## bare Si(001)-2×1, gain peak (mostly the antisymmetric Ge-H stretch of GeH3 bonded to Ge) in the infrared difference spectrum (after less before, reacting groups only, field normal to the surface, 20 cm-1 line width) of the step GeH4(g) → GeH3* + H* (at neighbouring atoms of two dimers in one row (bare Ge and bare Ge)), supercell cross-section 2.4 nm²
r2SCAN+rVV10 results
remark: not checked against measurements; the product may have lower forms
IR intensity increase ΔI per cell, as one line of the same peak height: 12 km/mol